First-principles data

formula	case	method	remark	lower bound on the orders of magnitude by which uptake is faster on W(110) than on HfO$_{2}$ at 150 °C	lower bound on the orders of magnitude by which uptake is faster on W(110) than on HfO$_{2}$ at 250 °C	orders of magnitude by which uptake on W(110) is faster than on HfO$_{2}$ at 150 °C, upper limit	orders of magnitude by which uptake on W(110) is faster than on HfO$_{2}$ at 250 °C, upper limit
bare W(110) surface relative to amorphous HfO$_{2}$ with 6.7 OH nm⁻²	initial uptake of tetrakis(dimethylamido)hafnium after the inhibitor chlorotrimethylsilane (100 Pa; a full layer wherever it stays), P$_{prec}$ = 10 Pa	transition-state theory on r²SCAN+rVV10 (no better than guessing on published processes)	this method missed its lab check on sticking probabilities; first steps on ideal surfaces, not a film's selectivity; one patch of a glass that a learned potential made; the limits are for a further step that takes 1 s or no time; this approach missed its lab check on selectivity; uptake on HfO2 is rough; uptake on W(110) may be too high	-4.1	-3.2	8.8	7.8